First-principles data

Task: estimate the r²SCAN result for the 237Np Mössbauer effect in rhombohedral TlIn2NpBr6 [R3, rhombohedral].
Answer: isomer shift against NpAl2 (Np) 29 mm/s

Q: What does r²SCAN give for Co2GaGe [P4/mmm]?
A: The field gradient Vzz (Co) is -0.25 ×10²¹ V/m², the field gradient's asymmetry (Co) is 0.00, the quadrupole coupling size (Co) is 2.59 MHz, the highest NQR line (Co) is 0.554 MHz, the field gradient Vzz (Ga) is 1.38 ×10²¹ V/m² and the field gradient's asymmetry (Ga) is 0.00.

Q: What does r²SCAN give for hexagonal Zr5Si3N [P63/mcm, hexagonal]?
A: The resistivity times mean free path along worst axis is 35.2 ×10⁻¹⁶ Ω m².

Q: What does r2SCAN+rVV10 give for Bi9I2 [P21/m]?
A: The nearest neighbours (Bi–Bi) is 3.03 Å and the nearest neighbours (Bi–I) is 3.09 Å.